BaAu2SnSe3S (space group P1) by r²SCAN and r²SCAN+rVV10 (remark: signs depend on the cell's orientation) → Pockels coefficient r63 -0.81 pm/V, Pockels coefficient r51 -0.68 pm/V, Pockels coefficient r41 0.50 pm/V, Pockels coefficient r42 -0.48 pm/V, Pockels coefficient r12 0.23 pm/V, Pockels coefficient r33 -0.12 pm/V
Ba1 Bi4 Br2 O6 (space group I4/mmm) by r²SCAN+SOC (remark: The undoped crystal's own electrons and holes change the coefficient by 10 μV/K or more up to 10²¹ per cm³ at 300 K, up to 10²¹ at 600 K and up to 10²¹ at 900 K, and the second set's often at heavier doping and lower temperature too. Those values, of which some even have their sign reversed, hang on the overlap, and on giving electrons and holes the same relaxation time. r2SCAN can close a real gap. HSE06 gives these bands a gap of 0.05 eV) → intrinsic carrier concentration at 300 K 3.2e+20 per cm³, intrinsic carrier concentration at 600 K 3.6e+20 per cm³, intrinsic carrier concentration at 900 K 4.3e+20 per cm³